Computed values

Zr2Co2Ni (space group Immm) by DFT (r2SCAN) -> longest Co bond length in the first coordination shell 2.763 Å
Co2PtSiGe (space group Amm2), at 2 GPa by DFT-PBEsol -> longest Co bond length in the first coordination shell 2.789 Å, volume change -1.105 %